First-principles data

Within HSE, self-trapped holes (a peroxide at charge +2) in amorphous Ga-Zn oxide (Ga:Zn = 5:1) (remark: a learned potential made the glass; not checked against measurements, and a related check on crystals missed) is found to have a σ[ε(+2/0)] across sites at the VBM of 0.12 eV and a standard deviation over sites at the valence band maximum of the transition level ε(+2/0) relative to the VBM of 0.14 eV.

Within HISS, self-trapped holes (a peroxide at charge +2) in amorphous Ga-Zn oxide (Ga:Zn = 2:1) (remark: a learned potential made the glass; not checked against measurements, and a related check on crystals missed) is found to have a σ[ε(+2/0)] across sites at the VBM of 0.18 eV and a standard deviation over sites at the valence band maximum of the transition level ε(+2/0) relative to the VBM of 0.21 eV.